Task: estimate the HISS result for V_O + Cl near the interface of a-La2O3 on a-SiO2 (1.8 Å from interface 1 on the amorphous La2O3 side) (remark: one site in one model; the defect moves or rebonds away from this site; a lower structure may be missing; includes a wider rearrangement of the stack; not checked against measurements).
Answer: passivation reaction energy (negative if exothermic) exchanging atoms with Cl2 molecules (Fermi level at mid-gap of amorphous La2O3) -2.12 eV and passivation reaction energy (negative if exothermic) from HCl, releasing 1/2 H2 (Fermi level at mid-gap of amorphous La2O3) -1.11 eV

Q: What does HSE06 hybrid DFT give for an O vacancy plus Cl close to the interface between amorphous SiO2 and β-phase Ga2O3(-201) (distance into β-Ga2O3 from interface 1: 1.0 Å) (remark: one site in one model; not checked against measurements)?
A: The passivation reaction energy (negative if exothermic) exchanging atoms with Cl2 molecules (Fermi level at mid-gap of β-Ga2O3) is -2.26 eV and the passivation reaction energy (negative if exothermic) from HCl, releasing 1/2 H2 (Fermi level at mid-gap of β-Ga2O3) is -1.28 eV.

Q: What does r2SCAN meta-GGA give for an O vacancy with added Cl near the interface of amorphous Al2O3 on amorphous SiO2 (0.6 Å into the amorphous Al2O3 from interface 1) (remark: one site in one model; not checked against measurements)?
A: The passivation reaction energy (negative if exothermic) exchanging atoms with Cl2 molecules (Fermi level at mid-gap of amorphous Al2O3) is -2.08 eV and the passivation reaction energy (negative if exothermic) from HCl, releasing 1/2 H2 (Fermi level at mid-gap of amorphous Al2O3) is -1.12 eV.

Q: What does HSE06 hybrid DFT give for the oxygen-vacancy–chlorine complex near the interface of m-HfO2(001) grown on a-SiO2 (within monoclinic HfO2, 0.7 Å away from interface no. 1) (remark: one site in one model; the defect moves or rebonds away from this site; not checked against measurements)?
A: The passivation reaction energy (negative if exothermic) exchanging atoms with Cl2 molecules (Fermi level at mid-gap of monoclinic HfO2) is -0.51 eV and the passivation reaction energy (negative if exothermic) from HCl, releasing 1/2 H2 (Fermi level at mid-gap of monoclinic HfO2) is 0.47 eV.

Task: estimate the HISS result for the nitrogen vacancy with added chlorine near the interface between Si3N4 and (001) silicon (distance from interface 1 into the Si: 0.1 Å) (remark: one site in one model; the defect moves or rebonds away from this site; includes a wider rearrangement of the stack; not checked against measurements).
Answer: passivation reaction energy (negative if exothermic) exchanging atoms with Cl2 molecules (Fermi level at mid-gap of Si) -2.67 eV and passivation reaction energy (negative if exothermic) from HCl, releasing 1/2 H2 (Fermi level at mid-gap of Si) -1.65 eV